Simulation summary

Crystal; Functional; Remark; Result
Σ75 (7-51)[11-2] symmetric tilt grain boundary in CsCl-type RuAl; PBEsol; "not checked against measurements; may depend on the cell's size"; grain boundary energy 1.726 J m⁻²
Σ3 (111)[1-10] symmetric tilt grain boundary (coherent twin) in fcc Au; r²SCAN; this method missed its lab check; "grain boundary energy 0.016 J m⁻²; areal excess volume 0.02 Å"